ferroelectric orthorhombic (Pca2_1) Hf0.5Zr0.5O2(001) sandwiched between short-circuited Si-terminated CoSi2(001) electrodes (8 cation planes thick, ordered alloy, fluorite-type CoSi2 strained to fit the film, abrupt single-domain model, polarization counted from cubic fluorite, with 1/2 O added and 1/2 H added for each outermost cation at its top interface, polarized toward the top interface) was studied in LDA on r²SCAN+rVV10 geometries (remark: the same calculation in HSE06 missed its lab check; the electrode is strained by up to 5.1%; an electrode reconstructed; electrons in the film probably pin an interface's barrier), where its Φ_n (P pointing away from the interface) equals 1.09 eV, its n-type Schottky barrier with polarisation pointing towards the interface equals 0.34 eV, its Schottky barrier for holes Φ_Bp (P away from the contact) equals 2.87 eV and its p-type SBH (polarization into the interface) equals 3.62 eV.
An O atom (of a hydroxyl; neighbours Zn at 2.01 Å (which has 4 O), Zn at 2.10 Å (4 O), In at 2.15 Å (5 O); H at 0.997 Å; 1.0 Å from the defect) at interstitial H (charge +1; as a hydroxyl; nearest metals Zn at 2.4 Å, Zn at 2.4 Å, Zn at 2.5 Å, Zn at 2.6 Å and Zn at 2.7 Å) in amorphous oxide of In and Zn in the atomic ratio 1:5 was studied in HSE06 on r²SCAN geometries (remark: such values missed their lab check; a learned potential made the glass; includes a lasting rearrangement of the glass), where its C_Q(¹⁷O) equals -4.16 MHz and its electric field gradient asymmetry parameter equals 0.32.
Within r²SCAN, rhombohedral GeTe in R3m (polar rhombohedral structure, in biaxial tension in (0001), equal strains in the plane, free along its normal) (remark: not checked against measurements; approximate; only a few wavevectors were tested) is found to have a Cauchy stress at the first lattice instability (elastic type) of 2.47 GPa and a biaxial engineering strain at first instability of 2.9 %.
Within HSE06 on r²SCAN geometries, an O atom (bonded to 1 Ga and 2 Zn at 1.84 to 1.96 Å) (the lower in coupling of 2 such) in amorphous oxide of Ga and Zn in the atomic ratio 1:5 (no defects, quench #4) (remark: such values missed their lab check; a learned potential made the glass) is found to have a C_Q(¹⁷O) of 2.75 MHz.
Within r²SCAN+rVV10, the reaction Ge-Se + H2O → Ge-OH + H-Se of one molecule with one Ge-Se bond in amorphous-phase GeSe2 (minimum from a search over such bonds) (remark: this method missed its lab check on reaction energies; a learned potential made the glass) is found to have a reaction energy ΔE referenced to the isolated molecule and the bare glass, negative if favorable of -0.27 eV.
An O atom (bonded to 1 In, 1 Ga and 1 Zn; 3.72 Å from the defect) at interstitial H (charge -1; as H on metal; nearest metals Ga at 1.7 Å, In at 2.1 Å, Zn at 3.5 Å, Ga at 3.6 Å and Ga at 3.8 Å) in amorphous In-Ga-Zn oxide (In:Ga:Zn = 1:2:1) was studied in r²SCAN (remark: not checked against measurements; a learned potential made the glass; usually not the lowest form at this charge; includes a lasting rearrangement of the glass; without the cell's charged background, about 0.2 eV higher per unit of positive charge; with the core hole its sign may differ), where its initial-state O 1s core-level binding energy shift relative to the O average in the defect-free film equals -0.07 eV and its O 1s binding energy shift without final-state effects, relative to the same atom in the absence of the defect equals -0.18 eV.
A ruthenium atom occupying an indium lattice site (Ru_In) in cubic InP in F-43m (net magnetization 0 μB (q = +1), 1 μB (q = 0)) was studied in r²SCAN (remark: such energies were too low in their lab check), where its vertical PL energy, conduction band electron captured by the defect at q = +1 equals 0.19 eV, its vertical absorption energy for exciting an electron from the defect at charge 0 to the conduction band equals 0.50 eV, its vertical luminescence energy for valence-band hole capture, initial defect charge 0 equals 0.53 eV and its optical ionization energy (vertical) for hole detrapping from charge +1 equals 0.84 eV.
Within PBEsol ΔSCF on r²SCAN+rVV10 geometries, a surface Ti atom (bonded to 5 N, and to Ga of the adsorbate; 0.1 Å below the adsorbate-free surface's top heavy atom) beside the adsorbed product of the step GaEt3 → GaEt2* + Et* on bare TiN(100) surface (at a coverage of 0.86/nm²) (remark: its lab check passed, but had no case like this; its calibration, in a metal, may not carry over; the product may have lower forms) is found to have a Ti 2p3/2 core-level binding energy relative to E_F (calibrated against one experimental peak) of 454.58 eV.
Within HSE, the aluminum interstitial (Al_i) in zinc-blende BP in F-43m (charge state +2, 1 unpaired electron) (remark: from a small supercell, whose images affect the defect strongly; the force constants are rough) is found to have an onsite force constant Φ_ii of the aluminum atom along any direction of 19.6 eV/Å².
Within r²SCAN + transition-state theory, interstitial H in amorphous In-Hf-O with an In/Hf atomic ratio of 5/1 (N = 155 atoms, sample 6) (remark: a learned potential made the glass; not checked against measurements) is found to have a ratio of proton to deuteron diffusion coefficients at 100 °C of 1.4, a ratio of proton to deuteron diffusion coefficients at 200 °C of 1.3, a ratio of proton to deuteron diffusion coefficients at 300 °C of 1.3 and a ratio of proton to deuteron diffusion coefficients at 400 °C of 1.2.
Within r²SCAN, interstitially incorporated Ir in amorphous La2O3 (charge +1, Fermi level at the gap centre, ⟨lowest-energy site⟩ averaged over the simulation cells) (remark: not checked against measurements; a learned potential made the glass; the glass settled further in some cells) is found to have a dissolution energy relative to bulk Ir of 1.48 eV and a solution energy relative to a free iridium atom of -5.62 eV.
Within DD-RSH-CAM, a strontium atom occupying a lanthanum lattice site (Sr_La) in rhombohedral perovskite LaAlO3 (remark: r2SCAN misplaces the host's 4f levels; a lower state may be missing; the host's gap may be too wide; this method missed its lab check) is found to have a (1+/1-) charge transition level above the VBM of 1.11 eV and a (1+/1-) charge transition level below the CBM of 5.30 eV.
Within ωB97X-D3(BJ), gaseous S(NHMe)(NEtMe) (name: (ethylmethylamido)(methylamido)sulfur) is found to have a S–N interatomic distance (central atom to ligand) of 1.674 Å and a nitrogen–sulfur–nitrogen angle of 110 degrees.
Pt on In's site in In3AlAs4 in P-43m (an ordered alloy) was studied in r²SCAN+rVV10 with HSE06 band edges (remark: spin-orbit coupling matters here, and is left out; less sure for a partly filled d or f shell; a charge may not be stable), where its (2+/1+) charge transition level above the VBM equals 0.01 eV and its (2+/1+) charge transition level below the CBM equals 1.02 eV.
Within harmonic transition-state theory on r²SCAN+rVV10//rev-vdW-DF2, the decomposition of NiCl2* to NiCl* + Cl* over silicon-terminated NiSi2(111) with preadsorbed iodine (6.1 atoms/nm²) (lateral cell area: 1.15 nm²) (remark: the same calculation in rev-vdW-DF2 missed its lab check on clean surfaces' barriers; a bond is so stretched that an adsorbate may be little more than its pieces; further bonds break past the saddle) is found to have a lg(k_fwd/s⁻¹) at 200 °C of 12.0, a lg(k_fwd/s⁻¹) at 300 °C of 12.0 and a lg(k_fwd/s⁻¹) at 400 °C of 12.1.
Within RPBE on rescaled r²SCAN geometries, P bound to a monovacancy in cubic Pt in Fm-3m (exposed to P2 gas at 1 bar, equilibrium vacancy population, compound formation suppressed) (remark: not checked against measurements; run without spin, though r2SCAN would give the crystal moments; beyond the dilute limit, so only a formal value) is found to have a log10 of the phosphorus solubility (atoms per host atom) at 100 °C of 5.8, a log10 of the phosphorus solubility (atoms per host atom) at 400 °C of 1.7 and a log10 of the phosphorus solubility (atoms per host atom) at 800 °C of -0.1.